DFT results

åkermanite-type Ba$_2$CoGe$_2$O$_7$ by r2SCAN+U => elastic shear modulus 33.8 GPa, Young's modulus (Y) 89.2 GPa, negative ratio of transverse to axial strain 0.32, D$_{calc}$ 5.00 g/cm3, bulk modulus of elasticity 82.5 GPa, Ranganathan–Ostoja-Starzewski anisotropy index 0.05
Ni$_4$Pt$_3$Zn in C2 by r²SCAN => EFG tensor eigenvalue V$_{zz}$ for Zn 1.78 ×10²¹ V/m², EFG asymmetry (Zn) 0.76, magnitude of C$_Q$(Zn) 5.24 MHz, highest NQR transition frequency for Zn 1.44 MHz